We ran GGA-PBEsol on monoclinic TiNb3O8 (P2/m, No. 10) and found that its average volume per atom is 11.3 Å3/atom.
We ran LAK on cubic FeTe (F-43m, No. 216) (remark: not the ground state; doubtful: it includes the strain energy of another functional's geometry) and found that its total energy with respect to the P63/mmc structure is -8.46 meV/atom.